| Formula | Case | Functional | Remark | Bader charge of O (ground state) [e] | Bader charge of O (with the core hole, counting its charge) [e] | Adsorbate's gain of Bader electrons with the core hole (which overstates the charge transfer) |
|---|---|---|---|---|---|---|
| bare bixbyite In2O3(111) | O atom (bonded to H and C, and to In of the surface; donating an H bond to O) of intact adsorbed iPrOH, coverage 0.56 per nm² | r²SCAN on r²SCAN+rVV10 geometries | - | -1.24 | -0.78 | 0.20 |
| TiN(111) with a complete NH monolayer at the would-be N positions | O atom (in CO2; bonded to C; accepting 2 H bonds from N) of reacted CO2 (turned into CHNO2 (with NH from the slab, on Ti)), adsorbate coverage of 1.08 per nm² | r²SCAN on r²SCAN+rVV10 geometries | an idealized termination; other products may be lower | -1.25 | -0.73 | 0.52 |